Calculated properties

Q: What does scalar-relativistic r²SCAN give for an isolated pair of neutral Ge and Ta atoms (lowest electronic state found, spin-unrestricted)?
A: The total spin squared ⟨S²⟩ at an interatomic distance of 1.4 Å is 3.76, the total spin squared ⟨S²⟩ at an interatomic distance of 1.5 Å is 3.76, the total spin squared ⟨S²⟩ at an interatomic distance of 1.6 Å is 3.77, the total spin squared ⟨S²⟩ at an interatomic distance of 1.8 Å is 3.78, the total spin squared ⟨S²⟩ at an interatomic distance of 2 Å is 3.82 and the total spin squared ⟨S²⟩ at an interatomic distance of 2.2 Å is 3.81.

Task: estimate the scalar-relativistic r²SCAN result for an isolated neutral Si–Ti atom pair (lowest electronic state found, spin-unrestricted).
Answer: total spin squared ⟨S²⟩ at an interatomic distance of 1 Å 2.07, total spin squared ⟨S²⟩ at an interatomic distance of 1.1 Å 2.01, total spin squared ⟨S²⟩ at an interatomic distance of 1.2 Å 2.01, total spin squared ⟨S²⟩ at an interatomic distance of 1.3 Å 2.01, total spin squared ⟨S²⟩ at an interatomic distance of 1.4 Å 2.01 and total spin squared ⟨S²⟩ at an interatomic distance of 1.5 Å 2.01

Q: What does scalar-relativistic r²SCAN give for an isolated neutral Na–Au atom pair (lowest electronic state found, spin-unrestricted)?
A: The total spin squared ⟨S²⟩ at an interatomic distance of 1.2 Å is 0.76, the total spin squared ⟨S²⟩ at an interatomic distance of 1.3 Å is 0.36, the total spin squared ⟨S²⟩ at an interatomic distance of 1.4 Å is 0.00, the total spin squared ⟨S²⟩ at an interatomic distance of 1.5 Å is 0.00, the total spin squared ⟨S²⟩ at an interatomic distance of 1.6 Å is 0.00 and the total spin squared ⟨S²⟩ at an interatomic distance of 1.8 Å is 0.00.

Q: What does scalar-relativistic r²SCAN give for the isolated neutral Hg–Hg diatomic system (lowest electronic state found, spin-unrestricted)?
A: The total spin squared ⟨S²⟩ at an interatomic distance of 2.8 Å is 0.00 and the total spin squared ⟨S²⟩ at an interatomic distance of 3 Å is 0.00.

Task: estimate the scalar-relativistic r²SCAN result for an isolated neutral O–Pb atom pair (lowest electronic state found, spin-unrestricted).
Answer: total spin squared ⟨S²⟩ at an interatomic distance of 1.1 Å 2.00, total spin squared ⟨S²⟩ at an interatomic distance of 1.2 Å 0.00, total spin squared ⟨S²⟩ at an interatomic distance of 1.3 Å 0.00, total spin squared ⟨S²⟩ at an interatomic distance of 1.4 Å 0.00, total spin squared ⟨S²⟩ at an interatomic distance of 1.5 Å 0.00 and total spin squared ⟨S²⟩ at an interatomic distance of 1.6 Å 0.00

Task: estimate the scalar-relativistic r²SCAN result for an isolated neutral Sr–Au atom pair (lowest electronic state found, spin-unrestricted).
Answer: total spin squared ⟨S²⟩ at an interatomic distance of 0.8 Å 0.77, total spin squared ⟨S²⟩ at an interatomic distance of 0.9 Å 0.76, total spin squared ⟨S²⟩ at an interatomic distance of 1 Å 0.76, total spin squared ⟨S²⟩ at an interatomic distance of 1.1 Å 0.76, total spin squared ⟨S²⟩ at an interatomic distance of 1.2 Å 0.76 and total spin squared ⟨S²⟩ at an interatomic distance of 1.3 Å 0.76

Task: estimate the scalar-relativistic r²SCAN result for an isolated neutral Ge–Rb atom pair (lowest electronic state found, spin-unrestricted).
Answer: total spin squared ⟨S²⟩ at an interatomic distance of 0.3 Å 0.75, total spin squared ⟨S²⟩ at an interatomic distance of 0.35 Å 0.76, total spin squared ⟨S²⟩ at an interatomic distance of 0.4 Å 0.75, total spin squared ⟨S²⟩ at an interatomic distance of 0.45 Å 0.75, total spin squared ⟨S²⟩ at an interatomic distance of 0.5 Å 3.76 and total spin squared ⟨S²⟩ at an interatomic distance of 0.6 Å 3.76

Q: What does scalar-relativistic r²SCAN give for an isolated neutral K–V atom pair (lowest electronic state found, spin-unrestricted)?
A: The total spin squared ⟨S²⟩ at an interatomic distance of 0.2 Å is 0.00, the total spin squared ⟨S²⟩ at an interatomic distance of 0.25 Å is 2.02, the total spin squared ⟨S²⟩ at an interatomic distance of 0.3 Å is 2.01, the total spin squared ⟨S²⟩ at an interatomic distance of 0.35 Å is 2.01, the total spin squared ⟨S²⟩ at an interatomic distance of 0.4 Å is 0.00 and the total spin squared ⟨S²⟩ at an interatomic distance of 0.45 Å is 0.00.

Task: estimate the scalar-relativistic r²SCAN result for an isolated neutral He–Ta atom pair (lowest electronic state found, spin-unrestricted).
Answer: total spin squared ⟨S²⟩ at an interatomic distance of 1.4 Å 3.77, total spin squared ⟨S²⟩ at an interatomic distance of 1.5 Å 3.77, total spin squared ⟨S²⟩ at an interatomic distance of 1.6 Å 8.75, total spin squared ⟨S²⟩ at an interatomic distance of 1.8 Å 8.75, total spin squared ⟨S²⟩ at an interatomic distance of 2 Å 3.79 and total spin squared ⟨S²⟩ at an interatomic distance of 2.2 Å 3.80

Task: estimate the scalar-relativistic r²SCAN result for an isolated neutral Nb–Tc atom pair (lowest electronic state found, spin-unrestricted).
Answer: total spin squared ⟨S²⟩ at an interatomic distance of 0.7 Å 2.01, total spin squared ⟨S²⟩ at an interatomic distance of 0.8 Å 0.40, total spin squared ⟨S²⟩ at an interatomic distance of 0.9 Å 0.00, total spin squared ⟨S²⟩ at an interatomic distance of 1 Å 0.00, total spin squared ⟨S²⟩ at an interatomic distance of 1.1 Å 0.21 and total spin squared ⟨S²⟩ at an interatomic distance of 1.2 Å 0.33

Q: What does scalar-relativistic r²SCAN give for an isolated neutral Ne–Tc atom pair (lowest electronic state found, spin-unrestricted)?
A: The total spin squared ⟨S²⟩ at an interatomic distance of 1.8 Å is 8.77, the total spin squared ⟨S²⟩ at an interatomic distance of 2 Å is 8.77, the total spin squared ⟨S²⟩ at an interatomic distance of 2.2 Å is 8.77, the total spin squared ⟨S²⟩ at an interatomic distance of 2.4 Å is 8.77, the total spin squared ⟨S²⟩ at an interatomic distance of 2.6 Å is 8.76 and the total spin squared ⟨S²⟩ at an interatomic distance of 2.8 Å is 8.76.

Q: What does scalar-relativistic r²SCAN give for an isolated pair of neutral Rb and Ag atoms (lowest electronic state found, spin-unrestricted)?
A: The total spin squared ⟨S²⟩ at an interatomic distance of 2.2 Å is 0.00, the total spin squared ⟨S²⟩ at an interatomic distance of 2.4 Å is 0.00 and the total spin squared ⟨S²⟩ at an interatomic distance of 2.6 Å is 0.00.

Q: What does scalar-relativistic r²SCAN give for an isolated neutral O–Pd atom pair (lowest electronic state found, spin-unrestricted)?
A: The total spin squared ⟨S²⟩ at an interatomic distance of 0.5 Å is 2.04, the total spin squared ⟨S²⟩ at an interatomic distance of 0.6 Å is 2.04, the total spin squared ⟨S²⟩ at an interatomic distance of 0.7 Å is 2.03, the total spin squared ⟨S²⟩ at an interatomic distance of 0.8 Å is 2.01, the total spin squared ⟨S²⟩ at an interatomic distance of 0.9 Å is 2.00 and the total spin squared ⟨S²⟩ at an interatomic distance of 1 Å is 2.00.

Task: estimate the scalar-relativistic r²SCAN result for an isolated neutral Be–Cr atom pair (lowest electronic state found, spin-unrestricted).
Answer: total spin squared ⟨S²⟩ at an interatomic distance of 0.7 Å 1.00, total spin squared ⟨S²⟩ at an interatomic distance of 0.8 Å 1.00, total spin squared ⟨S²⟩ at an interatomic distance of 0.9 Å 1.00, total spin squared ⟨S²⟩ at an interatomic distance of 1 Å 2.09, total spin squared ⟨S²⟩ at an interatomic distance of 1.1 Å 2.21 and total spin squared ⟨S²⟩ at an interatomic distance of 1.2 Å 2.14

Q: What does scalar-relativistic r²SCAN give for an isolated neutral Mg–Si atom pair (lowest electronic state found, spin-unrestricted)?
A: The total spin squared ⟨S²⟩ at an interatomic distance of 0.35 Å is 0.41, the total spin squared ⟨S²⟩ at an interatomic distance of 0.4 Å is 0.66, the total spin squared ⟨S²⟩ at an interatomic distance of 0.45 Å is 0.71, the total spin squared ⟨S²⟩ at an interatomic distance of 0.5 Å is 0.44, the total spin squared ⟨S²⟩ at an interatomic distance of 0.6 Å is 0.00 and the total spin squared ⟨S²⟩ at an interatomic distance of 0.7 Å is 0.00.

Task: estimate the scalar-relativistic r²SCAN result for an isolated neutral B–Rh atom pair (lowest electronic state found, spin-unrestricted).
Answer: total spin squared ⟨S²⟩ at an interatomic distance of 0.125 Å 2.00, total spin squared ⟨S²⟩ at an interatomic distance of 0.15 Å 2.00, total spin squared ⟨S²⟩ at an interatomic distance of 0.2 Å 2.00, total spin squared ⟨S²⟩ at an interatomic distance of 0.25 Å 0.00, total spin squared ⟨S²⟩ at an interatomic distance of 0.3 Å 0.00 and total spin squared ⟨S²⟩ at an interatomic distance of 0.35 Å 0.00

Q: What does scalar-relativistic r²SCAN give for an isolated neutral V–Xe atom pair (lowest electronic state found, spin-unrestricted)?
A: The total spin squared ⟨S²⟩ at an interatomic distance of 0.7 Å is 3.76, the total spin squared ⟨S²⟩ at an interatomic distance of 0.8 Å is 0.75, the total spin squared ⟨S²⟩ at an interatomic distance of 0.9 Å is 0.75, the total spin squared ⟨S²⟩ at an interatomic distance of 1 Å is 3.76, the total spin squared ⟨S²⟩ at an interatomic distance of 1.1 Å is 3.76 and the total spin squared ⟨S²⟩ at an interatomic distance of 1.2 Å is 8.77.

Q: What does scalar-relativistic r²SCAN give for an isolated neutral Ti–Cu atom pair (lowest electronic state found, spin-unrestricted)?
A: The total spin squared ⟨S²⟩ at an interatomic distance of 0.2 Å is 3.76, the total spin squared ⟨S²⟩ at an interatomic distance of 0.25 Å is 3.76, the total spin squared ⟨S²⟩ at an interatomic distance of 0.3 Å is 3.76, the total spin squared ⟨S²⟩ at an interatomic distance of 0.35 Å is 0.76, the total spin squared ⟨S²⟩ at an interatomic distance of 0.4 Å is 0.76 and the total spin squared ⟨S²⟩ at an interatomic distance of 0.45 Å is 0.77.

Q: What does scalar-relativistic r²SCAN give for an isolated neutral Ar–Te atom pair (lowest electronic state found, spin-unrestricted)?
A: The total spin squared ⟨S²⟩ at an interatomic distance of 2 Å is 0.00, the total spin squared ⟨S²⟩ at an interatomic distance of 2.2 Å is 0.00, the total spin squared ⟨S²⟩ at an interatomic distance of 2.4 Å is 0.00, the total spin squared ⟨S²⟩ at an interatomic distance of 2.6 Å is 2.01, the total spin squared ⟨S²⟩ at an interatomic distance of 2.8 Å is 2.01 and the total spin squared ⟨S²⟩ at an interatomic distance of 3 Å is 2.01.

Q: What does scalar-relativistic r²SCAN give for an isolated neutral Ga–Pt atom pair (lowest electronic state found, spin-unrestricted)?
A: The total spin squared ⟨S²⟩ at an interatomic distance of 0.8 Å is 0.76, the total spin squared ⟨S²⟩ at an interatomic distance of 0.9 Å is 0.76, the total spin squared ⟨S²⟩ at an interatomic distance of 1 Å is 0.76, the total spin squared ⟨S²⟩ at an interatomic distance of 1.1 Å is 0.75, the total spin squared ⟨S²⟩ at an interatomic distance of 1.2 Å is 0.76 and the total spin squared ⟨S²⟩ at an interatomic distance of 1.3 Å is 0.76.

Task: estimate the scalar-relativistic r²SCAN result for an isolated pair of neutral Mn and La atoms (lowest electronic state found, spin-unrestricted).
Answer: total spin squared ⟨S²⟩ at an interatomic distance of 0.7 Å 0.00, total spin squared ⟨S²⟩ at an interatomic distance of 0.8 Å 0.00, total spin squared ⟨S²⟩ at an interatomic distance of 0.9 Å 0.00, total spin squared ⟨S²⟩ at an interatomic distance of 1 Å 0.00, total spin squared ⟨S²⟩ at an interatomic distance of 1.1 Å 0.00 and total spin squared ⟨S²⟩ at an interatomic distance of 1.2 Å 0.00

Task: estimate the scalar-relativistic r²SCAN result for an isolated pair of neutral Co and Sb atoms (lowest electronic state found, spin-unrestricted).
Answer: total spin squared ⟨S²⟩ at an interatomic distance of 0.7 Å 2.01, total spin squared ⟨S²⟩ at an interatomic distance of 0.8 Å 2.01, total spin squared ⟨S²⟩ at an interatomic distance of 0.9 Å 0.00, total spin squared ⟨S²⟩ at an interatomic distance of 1 Å 2.01, total spin squared ⟨S²⟩ at an interatomic distance of 1.1 Å 2.06 and total spin squared ⟨S²⟩ at an interatomic distance of 1.2 Å 2.08

Task: estimate the scalar-relativistic r²SCAN result for an isolated pair of neutral Sr and Ta atoms (lowest electronic state found, spin-unrestricted).
Answer: total spin squared ⟨S²⟩ at an interatomic distance of 2.4 Å 9.07 and total spin squared ⟨S²⟩ at an interatomic distance of 2.6 Å 9.18

Q: What does scalar-relativistic r²SCAN give for an isolated neutral P–Os atom pair (lowest electronic state found, spin-unrestricted)?
A: The total spin squared ⟨S²⟩ at an interatomic distance of 0.6 Å is 3.76, the total spin squared ⟨S²⟩ at an interatomic distance of 0.7 Å is 3.76, the total spin squared ⟨S²⟩ at an interatomic distance of 0.8 Å is 3.76, the total spin squared ⟨S²⟩ at an interatomic distance of 0.9 Å is 0.76, the total spin squared ⟨S²⟩ at an interatomic distance of 1 Å is 0.77 and the total spin squared ⟨S²⟩ at an interatomic distance of 1.1 Å is 0.75.

Task: estimate the scalar-relativistic r²SCAN result for an isolated neutral O–Nb atom pair (lowest electronic state found, spin-unrestricted).
Answer: total spin squared ⟨S²⟩ at an interatomic distance of 0.15 Å 0.75, total spin squared ⟨S²⟩ at an interatomic distance of 0.2 Å 0.75, total spin squared ⟨S²⟩ at an interatomic distance of 0.25 Å 0.75, total spin squared ⟨S²⟩ at an interatomic distance of 0.3 Å 0.75, total spin squared ⟨S²⟩ at an interatomic distance of 0.35 Å 0.75 and total spin squared ⟨S²⟩ at an interatomic distance of 0.4 Å 0.75

Q: What does scalar-relativistic r²SCAN give for an isolated neutral Mg–Br atom pair (lowest electronic state found, spin-unrestricted) (remark: the basis may hold a barely bound electron too tightly)?
A: The total spin squared ⟨S²⟩ at an interatomic distance of 0.6 Å is 0.75.

Task: estimate the scalar-relativistic r²SCAN result for an isolated neutral Zn–Pb atom pair (lowest electronic state found, spin-unrestricted).
Answer: total spin squared ⟨S²⟩ at an interatomic distance of 0.35 Å 3.02, total spin squared ⟨S²⟩ at an interatomic distance of 0.4 Å 2.36, total spin squared ⟨S²⟩ at an interatomic distance of 0.45 Å 0.00, total spin squared ⟨S²⟩ at an interatomic distance of 0.5 Å 0.00, total spin squared ⟨S²⟩ at an interatomic distance of 0.6 Å 0.00 and total spin squared ⟨S²⟩ at an interatomic distance of 0.7 Å 0.00

Task: estimate the scalar-relativistic r²SCAN result for an isolated pair of neutral Co and Nb atoms (lowest electronic state found, spin-unrestricted).
Answer: total spin squared ⟨S²⟩ at an interatomic distance of 1.2 Å 1.34, total spin squared ⟨S²⟩ at an interatomic distance of 1.3 Å 2.01, total spin squared ⟨S²⟩ at an interatomic distance of 1.4 Å 2.02, total spin squared ⟨S²⟩ at an interatomic distance of 1.5 Å 2.03, total spin squared ⟨S²⟩ at an interatomic distance of 1.6 Å 2.04 and total spin squared ⟨S²⟩ at an interatomic distance of 1.8 Å 2.15

Q: What does scalar-relativistic r²SCAN give for an isolated neutral Re–Pt atom pair (lowest electronic state found, spin-unrestricted)?
A: The total spin squared ⟨S²⟩ at an interatomic distance of 1 Å is 8.76, the total spin squared ⟨S²⟩ at an interatomic distance of 1.1 Å is 8.76, the total spin squared ⟨S²⟩ at an interatomic distance of 1.2 Å is 3.76, the total spin squared ⟨S²⟩ at an interatomic distance of 1.3 Å is 3.76, the total spin squared ⟨S²⟩ at an interatomic distance of 1.4 Å is 0.76 and the total spin squared ⟨S²⟩ at an interatomic distance of 1.5 Å is 0.77.

Task: estimate the scalar-relativistic r²SCAN result for an isolated pair of neutral F and Sr atoms (lowest electronic state found, spin-unrestricted).
Answer: total spin squared ⟨S²⟩ at an interatomic distance of 1.6 Å 0.75 and total spin squared ⟨S²⟩ at an interatomic distance of 1.8 Å 0.75

Q: What does scalar-relativistic r²SCAN give for an isolated neutral H–Cs atom pair (lowest electronic state found, spin-unrestricted)?
A: The total spin squared ⟨S²⟩ at an interatomic distance of 0.05 Å is 0.56, the total spin squared ⟨S²⟩ at an interatomic distance of 0.07 Å is 0.60, the total spin squared ⟨S²⟩ at an interatomic distance of 0.1 Å is 0.57, the total spin squared ⟨S²⟩ at an interatomic distance of 0.125 Å is 0.55, the total spin squared ⟨S²⟩ at an interatomic distance of 0.15 Å is 0.59 and the total spin squared ⟨S²⟩ at an interatomic distance of 0.2 Å is 2.00.

Task: estimate the scalar-relativistic r²SCAN result for an isolated neutral Cl–Se atom pair (lowest electronic state found, spin-unrestricted).
Answer: total spin squared ⟨S²⟩ at an interatomic distance of 0.2 Å 3.76, total spin squared ⟨S²⟩ at an interatomic distance of 0.25 Å 3.75, total spin squared ⟨S²⟩ at an interatomic distance of 0.3 Å 3.75, total spin squared ⟨S²⟩ at an interatomic distance of 0.35 Å 3.76, total spin squared ⟨S²⟩ at an interatomic distance of 0.4 Å 3.76 and total spin squared ⟨S²⟩ at an interatomic distance of 0.45 Å 3.76